DFT results

When Se_As at the As core of the Lomer edge dislocation in GaAs in F4̄3m (Burgers vector 1/2⟨110⟩, line along ⟨110⟩, glide plane (001), core structure: 5/7 ring, one defect per 16.0 Å of line) is calculated with r²SCAN (remark: the crystal between the cell's cores is strongly sheared), the nearest-neighbour distance of Se in the bulk, charge state +1 is 2.56 Å and the q_Löwdin(Se), bulk, defect charge +1 is 0.00 e.